{"formula": "ZrO2 (polar orthorhombic Pca2₁) doped with Sr on 3.12% of the cation sublattice and charge-balanced by vacancies on 1.56% of O sites", "case": "(001) film at -2% biaxial strain, one quasi-random Zr31SrO63 cell, uniform polarization reversal through the tetragonal structure", "xc": "r2SCAN", "remark": "the same calculation in r2SCAN+rVV10 missed its lab check; real films switch at far lower fields", "intrinsic coercive field from the path's steepest slope (forward) [MV/cm]": 8.7, "intrinsic coercive field from the path's steepest slope (backward) [MV/cm]": 4.4}
{"formula": "the reaction SiCl4* → SiCl3* + Cl* on Co/Si-terminated CoSi(100)", "xc": "RPBE//rev-vdW-DF2", "remark": "the reactant is unbound in this method, so this means little", "activation barrier from the adsorbed reactant [eV]": 0.82}